Computed values

Heusler MnCo2Sb (at 1.5 GPa) was studied in SCAN+rVV10, where its calculated band gap Eg equals 0.0 eV.
V2MnS4 (P-1) was studied in HSE12 (remark: not the ground state), where its calculated band gap Eg equals 0.0 eV.